| formula | method | remark | result |
|---|---|---|---|
| tetragonal MoO2(100)/Ba4As2O(101) interface | r2SCAN+rVV10 with HSE06 band edges | this method failed a lab check: a barrier's change between two metals on one substrate | electron barrier 1.02 eV; hole barrier 0.12 eV |
| Ni(001) on AlF3(01−12) (rhombohedral trifluoride structure) | r2SCAN+rVV10 with HSE06 band edges | - | electron barrier 2.42 eV |
| Ti3Ge(100)/InBr(010) interface | r2SCAN+rVV10 with HSE06 band edges | this method failed a lab check: a barrier's change between two metals on one substrate | electron barrier 0.74 eV; hole barrier 0.57 eV |
| Fm-3m HfB12(111) on P63/mmc BaAgP(0001) | r2SCAN+rVV10 with HSE06 band edges | this method failed a lab check: a barrier's change between two metals on one substrate | electron barrier 0.98 eV; hole barrier -0.24 eV |
| TiSi2/Ge(110) stack | r2SCAN with HSE06 band edges | - | electron barrier 0.42 eV; hole barrier 0.24 eV |
| 4H-SiC/a-Ca0.6La0.4O1.2 interface | r2SCAN with hybrid band edges | a learned potential made the glass; this method failed a lab check: barrier for electrons | electron barrier -0.536 eV |
| monolayer GaS on Pt(111) | r2SCAN+rVV10 with HSE06 band edges | this method failed a lab check: a barrier's change between two contacts, against spectra | electron barrier 1.104 eV; hole barrier 2.171 eV |
| MnGa(110)/hexagonal CdSe(11-20) interface | r2SCAN+rVV10 with HSE06 band edges | this method failed a lab check: a barrier's change between two metals on one substrate | electron barrier -0.36 eV; hole barrier 1.82 eV |
| K(100)/BaZrN2(001) interface | r2SCAN+rVV10 with HSE06 band edges | this method failed a lab check: a barrier's change between two metals on one substrate | electron barrier 0.45 eV; hole barrier 1.53 eV |
| Ti3C2Cl2/single-layer arsenene contact | r2SCAN+rVV10 with HSE06 band edges | this method failed a lab check: a barrier's change between two contacts, against spectra | electron barrier 1.03 eV; hole barrier 1.075 eV |
| Mg(0001)/CuGaTe2(103) interface | r2SCAN+rVV10 with HSE06 band edges | this method failed a lab check: a barrier's change between two metals on one substrate | electron barrier 0.77 eV; hole barrier 0.43 eV |
| CoSi2/Si(111) stack, with N segregation | r2SCAN with HSE06 band edges | this method failed its lab check | electron barrier 0.54 eV; hole barrier 0.58 eV |
| Ti2AlN(0001)/BaAl2O4(0001) interface | r2SCAN+rVV10 with HSE06 band edges | this method failed a lab check: a barrier's change between two metals on one substrate | electron barrier 1.06 eV; hole barrier 4.57 eV |
| Ag3Sn/β-Ga2O3(001) stack | r2SCAN with HSE06 band edges | this method failed its lab check | electron barrier 1.19 eV; hole barrier 3.00 eV |
| α-FeSi2/AlGaAs2(110) stack | r2SCAN with HSE06 band edges | this method failed a lab check: a barrier's change between two contacts on one III–V crystal; this method failed a lab check: a barrier's change between two nitrides or other such compounds on Si or Ge | electron barrier 0.80 eV; hole barrier 0.94 eV |
| 4H-SiC/a-Ta0.6Pr0.4O2.1 interface | r2SCAN with hybrid band edges | a learned potential made the glass; this method failed a lab check: barrier for electrons; 4f levels left out | electron barrier 0.282 eV |